First-principles data

## orthorhombic Mn2FeCo (space group Pmm2, #25), +2% uniaxial strain along [001], other dimensions held
MEAM (force field) results
energy difference ΔE with respect to the unstrained lattice: 3.348 meV per atom
applied uniaxial stress (σ > 0 for tension): 4.418 GPa